Calculated properties

| crystal | symmetry | system | method | remark | minimum C-O distance [Å] | shortest distance from C to any O site of the undistorted host lattice [Å] |
|---|---|---|---|---|---|---|
| RuO₂ | P4₂/mnm | Cᵢ migration, highest saddle point on the [001] migration path, C adjacent to 2 O | r²SCAN | run without spin, though r2SCAN would give the crystal moments | 1.29 | 1.48 |